Computed values

HSE06 run on Ni₂TaSi₂ in I4/mmm finished: theoretical band gap = 0.00 eV
PBEsol run on Al₅N₂As₃ in R3m, on the lattice of Ga5N2As3 finished: theoretical band gap = 0.00 eV
HSE06+D3(BJ) run on orthorhombic SiSe₂, at 2 GPa finished: theoretical band gap = 2.32 eV [experiment: SiSe2 (phase not stated) at ambient pressure: band gap = 2.4 eV]
HISS+SOC run on WCaSrBaO₆ in Cm finished: theoretical band gap = 5.33 eV